Calculated properties

When rhombohedral LaSb2FeO6 (R3) (7.5 GPa) is calculated with GGA-PBEsol, the atomic volume is 13.0 Å3/atom.

We ran GGA-PBE on trigonal TaWS2Se2 (P3m1) (under biaxial strain of +3% in the (0001) plane) and found that its computed bandgap energy is 0.00 eV.

When rhombohedral InAlO3 (R-3c) is calculated with AM05 (remark: doubtful: it includes the strain energy of another functional's geometry), the ΔEf is -2.25 eV/atom.

When hexagonal SnReTe4 (P-6m2) (4 GPa) is calculated with rev-vdW-DF2, the atomic volume is 25.3 Å3/atom.

We ran PBE+D3(BJ) on monoclinic MoReS4 (C2/m) (under uniaxial strain of +2% in the [001] direction, other dimensions fixed) and found that its density of states within about 0.4 eV of the Fermi energy is 0.416 states/eV per atom, its total energy per atom referenced to zero strain is 3.084 meV per atom and its uniaxial stress σ (positive in tension) is 2.976 GPa.

We ran GGA-PBE on GeSi9 (R3m) (-1% uniaxial strain along [1-100]) and found that its average electron effective mass is 0.27 m_0.

We ran PET-OMat-S (machine-learned potential) on cubic Sr2FeSO6 (Fm-3m) and found that its bulk elastic modulus is 136 GPa.

We ran GGA-PBEsol on cubic perovskite NiAgF3 (Pm-3m) (remark: doubtful) and found that its ΔEf is -1.22 eV/atom.

When hexagonal K6ZnS4 (P63mc) (-0.75% strain applied along the [11-20] axis) is calculated with GGA-PBEsol, the atomic volume is 28.0 Å3/atom.

We ran GGA-PBE on monoclinic TiVCo2Si2 (P21/m) (under biaxial strain of -2% in the (001) plane) (remark: doubtful: the average over energy may be far from the value at the Fermi level itself, and can even change the other way) and found that its density of states within about 0.4 eV of the Fermi energy is 0.732 states/eV per atom.

We ran GGA-PBEsol on orthorhombic MnPtTe2 (Imm2) and found that its atomic volume is 21.1 Å3/atom.

We ran GGA-PBEsol on CaMg2Bi2 (P-3m1) (-1% uniaxial strain along [1-100]) and found that its computed Eg (direct) is 0.542 eV.